DFT results

Calculations on a near-interface Si dangling bond with three Si back-bonds at Al₂O₃/Si(001) (0.9 Å into the Si from interface 1, the upper (001) face of Si against Al2O3, total charge 0, reaction: Si-H + H′2 → Si-H′ + HH′) with RPBE (remark: one path at one site in one model; more than one step, with one saddle converged; the same calculation in HSE06 missed its lab check) yield an ETS − [E(neutral passivated site) + E(H₂, gas)] of 2.19 eV. With HISS, we obtain for a silicon dangling bond back-bonded to one silicon and two germanium atoms near the interface of HfO₂/SiO₂ on Si₀.₇₅Ge₀.₂₅(001) biaxially strained to match silicon (0.6 Å into the Si0.75Ge0.25 from interface 4, the lower (001) face of Si0.75Ge0.25 against SiO2, total charge 0, reaction: Si-H + H′2 → Si-H′ + HH′) (remark: one path at one site in one model; more than one step, with one saddle converged; the same calculation in HSE06 missed its lab check) an ETS − [E(neutral passivated site) + E(H₂, gas)] of 3.49 eV.